Simulation summary

When the reaction O-Si(NCO)3* + NH3 → O-Si(NCO)2(NH2)* + HNCO (co-reactant's ligand exchange; following O-H* + Si(NCO)4 → O-Si(NCO)3* + HNCO; the grafted Si is bonded to one O of the surface) on α-cristobalite SiO2(101) with 4.9 single silanols per nm² (1.63 nm² cell) is calculated with r2SCAN+rVV10 (remark: other bonds change too; the reference surface relaxed to a lower form), the vacuum-referenced highest occupied level of the reacted slab once any volatile product has desorbed is -7.30 eV, the slab ε_LUMO referenced to the vacuum level (after the step, any evolved gas removed) is -1.13 eV and the Δμ⊥ per cell after the step vs. the surface before it (positive outward, any gas product removed) is 0.31 e Å. When the reaction O-H* + O-Y(OH)2* → (O)2Y(OH)* + H2O (condensation; following O-H* + YCp3 → O-Y(C5H5)2* + CpH and then O-Y(C5H5)2* + H2O → O-Y(C5H5)(OH)* + CpH and then O-Y(C5H5)(OH)* + H2O → O-Y(OH)2* + CpH; the grafted Y is bonded to one O and two OH of the surface) on hydroxylated α-Al2O3(0001), with 15.3 bridging OH per nm² (1.37 nm² cell) is calculated with r2SCAN+rVV10, the highest occupied level of the slab relative to the vacuum level before the reaction is -5.56 eV, the slab LUMO energy relative to vacuum before the reaction step is -0.89 eV and the Δμz per cell at the TS relative to the surface before reaction (z along the outward normal) is -0.17 e Å. We ran r2SCAN+rVV10 on the etch step (*O)SiF3 + H2O(g) → *OH + SiF3(OH)(g) (H2O breaking the last Si-O back bond; once the site has reacted with 2 HF; the site also has a dative bond to *NH2) on amorphous Si₂N₂O surface with 1.7 NH₂/nm², 3.4 OH/nm² and 3.4 NH/nm² (at the Si that starts bonded to F at 1.64, F at 1.64, F at 1.67, N at 1.74 and O at 1.77 Å, whose 1.77 Å bond breaks, 1.18 nm² cell) (remark: its edge-sharing tetrahedra may be unusually reactive; one patch of a glass that a learned potential made; one site of one small amorphous model; other bonds change too; the reference surface relaxed to a lower form; the surface is metastable, as it has a lower form) and found that its vacuum-referenced energy of the slab's highest occupied state after reaction and desorption of any volatile product is -5.04 eV, its position of the slab's lowest empty electronic level after the step and loss of any gaseous product (vacuum level set to zero) is -0.76 eV and its change in supercell dipole along the outward surface normal, from the pre-reaction surface to the post-reaction surface free of gaseous products is 0.54 e Å. We ran r2SCAN+rVV10 on the reaction CH2* → CH* + H* (decomposition of an adsorbed fragment; the group's H moves to a surface Ge atom that is two bonds from its site) bridging the two atoms of one dimer (Ge and Ge) on otherwise clean Si(001)-2×1 with a top layer of Ge (2.36 nm² cell) (remark: its k-points omit Γ, so the gap may be too wide) and found that its highest occupied level of the slab relative to the vacuum level before the reaction is -5.06 eV and its slab LUMO energy relative to vacuum before the reaction step is -4.35 eV. When the etch step (*Si)2(*SiH)SnH + HCl(g) → (*Si)(*SiH)SnHCl + *SiH (HCl breaking the Sn-Si back bond; Sn in place of the reacting Si atom) on silicon (100) surface in the 2×1 reconstruction with one hydrogen atom at each end of every dimer (1.18 nm² cell) is calculated with r2SCAN+rVV10 (remark: its k-points omit Γ, so the gap may be too wide), the highest occupied level of the slab relative to the vacuum level before reaction is -5.16 eV, the lowest unoccupied level of the slab relative to the vacuum level before reaction is -3.50 eV, the vacuum-referenced energy of the slab's highest occupied state after reaction and desorption of any volatile product is -5.62 eV and the position of the slab's lowest empty electronic level after the step and loss of any gaseous product (vacuum level set to zero) is -3.87 eV. We ran r2SCAN+rVV10 on the etch step (*Ge)2(*GeH)GeCl + HCl(g) → (*Ge)(*GeH)GeCl2 + *GeH (HCl breaking the Ge-Ge back bond) on germanium (100) surface in the 2×1 reconstruction with one hydrogen atom at each end of every dimer (1.28 nm² cell) (remark: its k-points omit Γ, so the gap may be too wide) and found that its highest occupied level of the slab relative to the vacuum level before reaction is -5.22 eV and its lowest unoccupied level of the slab relative to the vacuum level before reaction is -3.83 eV. When the reaction O-H* + SiH2(NEt2)2 → O-SiH2(NEt2)* + HNEt2 (first ligand exchange) on hydroxylated monoclinic-phase HfO₂(001) at 7.6 bridging OH per nm² (1.06 nm² cell) is calculated with r2SCAN+rVV10, the highest occupied level of the slab relative to the vacuum level before the reaction is -7.11 eV, the slab LUMO energy relative to vacuum before the reaction step is -2.31 eV, the vacuum-referenced highest occupied level of the reacted slab once any volatile product has desorbed is -6.26 eV and the slab ε_LUMO referenced to the vacuum level (after the step, any evolved gas removed) is -2.24 eV. When the reaction N-H* + TiCp(NMe2)3 → N-Ti(C5H5)(NMe2)2* + HNMe2 (first ligand exchange) on β-Si₃N₄(0001) with respective NH₂ and NH surface densities of 6.0 and 6.0 nm⁻² (1.50 nm² cell) is calculated with r2SCAN+rVV10, the highest occupied level of the slab relative to the vacuum level before the reaction is -4.24 eV, the slab LUMO energy relative to vacuum before the reaction step is -0.54 eV, the Δμz per cell at the TS relative to the surface before reaction (z along the outward normal) is 0.19 e Å and the transition-state Hirshfeld charge of the reacting hydrogen atom is 0.05 e.